{"formula": "amorphous multicomponent oxide with In, Ga and Zn cations in a mole ratio of 1:2:1", "case": "Ga atom (bonded to 4 O; 3.72 Å from the defect) (the lower in shift of 2 such) at an O vacancy (charge 0; the missing O was bonded to 3 In and 1 Ga; nearest metals In at 1.3 Å, Ga at 2.0 Å, In at 2.4 Å, In at 2.5 Å and Zn at 3.1 Å)", "xc": "r²SCAN", "remark": "not checked against measurements; a learned potential made the glass; with the core hole its sign may differ", "Ga 1s binding energy shift without final-state effects, relative to the Ga average in the defect-free film [eV]": 0.08, "change in the atom's initial-state Ga 1s binding energy on introducing the defect [eV]": 0.10}
{"formula": "otherwise H-terminated Ge(110)", "case": "reaction H2S(g) → SH* + H* (dissociative adsorption) at two bonded surface atoms (bare Ge and bare Ge), 1.36 nm² surface cell", "xc": "transition-state theory on rev-vdW-DF2//r2SCAN+rVV10", "remark": "r2SCAN+rVV10 missed its lab check on barriers", "common logarithm of the barrier-crossing frequency per free site, in s⁻¹, from the gas at 1 Torr and 300 °C": 2.8, "common logarithm of the barrier-crossing frequency per free site, in s⁻¹, from the gas at 1 Torr and 400 °C": 2.6, "common logarithm of the barrier-crossing frequency per free site, in s⁻¹, from the gas at 1 Torr and 500 °C": 2.6, "common logarithm of the rate constant in s⁻¹ for the adsorbed reactant to cross the barrier at 300 °C": 8.7, "common logarithm of the rate constant in s⁻¹ for the adsorbed reactant to cross the barrier at 400 °C": 9.3, "common logarithm of the rate constant in s⁻¹ for the adsorbed reactant to cross the barrier at 500 °C": 9.7}
{"formula": "pair of neutral Sr and Sb atoms in vacuum", "case": "lowest-energy state found, μ > 0 for Sb(δ+) polarity", "xc": "scalar-relativistic r2SCAN", "dipole at 1.3 Å internuclear separation [D]": -5.54, "dipole at 1.4 Å internuclear separation [D]": -1.91, "dipole at 1.5 Å internuclear separation [D]": -1.97, "dipole at 1.6 Å internuclear separation [D]": -1.90, "dipole at 1.8 Å internuclear separation [D]": -2.03, "dipole at 2 Å internuclear separation [D]": -4.43}
{"formula": "bare W(110) surface", "case": "reaction Hf(NMe2)4 → C8H23HfN4* + H* (by C-H scission; Hf(NMe2)4 = tetrakis(dimethylamido)hafnium) at a full inhibitor layer of trichloro(propyl)silane (bound by Si(nPr)Cl3 → SiC3H7* + 3 Cl*; 1.3 per nm²), 1.48 nm² supercell", "xc": "r2SCAN+rVV10", "remark": "the inhibitors move aside, over an unknown barrier", "q_Bader of the reacting W atom at the transition state [e]": 0.25, "q_Bader of the reacting C atom at the transition state [e]": 0.26, "q_Bader of the reacting H atom at the transition state [e]": -0.25}
{"formula": "reaction Mo(CH2CHCH2)(Cp)* → Mo(CH2CHCH2)* + (Cp)* on Mo(321)", "xc": "harmonic transition-state theory on rev-vdW-DF2", "remark": "this method missed its lab check on barriers; the barrier may be too low, as DFT didn't follow the whole path; the barrier may be far too high, as the path may not begin at the reactant's lowest pose", "log10 of the rate constant of the forward reaction in s⁻¹ at 200 °C": 2.9, "log10 of the rate constant of the forward reaction in s⁻¹ at 300 °C": 4.8, "log10 of the rate constant of the forward reaction in s⁻¹ at 400 °C": 6.2, "lg(k_rev/s⁻¹) at 300 °C, site-normalised, unit coverages": 2.7}
{"formula": "a-Al2O3 with a surface OH coverage of 7.2 per nm²", "case": "1,3-diisopropylimidazol-2-ylidene adsorbed, 2.22 nm² supercell", "xc": "transition-state theory on r2SCAN+rVV10", "remark": "not checked against measurements; one patch of a glass that a learned potential made; the slab has a lower form", "Arrhenius Ea for molecular desorption at 250 °C [eV]": 1.94, "log10(ν_des / s⁻¹) for desorption of the intact molecule at 250 °C": 19.0, "lg(k_des/s⁻¹), molecular desorption, T = 150 °C": -4.1, "lg(k_des/s⁻¹), molecular desorption, T = 250 °C": 0.3, "lg(k_des/s⁻¹), molecular desorption, T = 350 °C": 3.3, "lg(k_des/s⁻¹), molecular desorption, T = 450 °C": 5.4}
{"formula": "TiN(111) slab with NH groups filling all the positions that would continue the N sublattice", "case": "MoCl5 adsorbed, 0.93 nm² supercell", "xc": "rev-vdW-DF2//r2SCAN+rVV10", "remark": "not checked against measurements; crowded by its periodic images; the adsorbed molecule is an ion", "molecular adsorption energy (negative if bound) [eV]": -1.88}
{"formula": "second transition state in the aqueous cleavage of the Si-C bond of Si(OH)3-CH2SiH3 (a cluster model of SiC or SiCO) by HF", "case": "2 further explicit waters, etchant at 1 mol/L, dissociative path; at this point: Si-F forms and 2 H transfers", "xc": "B3LYP-D4/C-PCM", "Si–C_LG distance (LG: leaving group) [angstrom]": 3.751, "magnitude of the unstable-mode frequency [cm^-1]": 112, "length of the forming Si–F bond [angstrom]": 2.703, "∠(incoming group···central atom–leaving group) [°]": 139}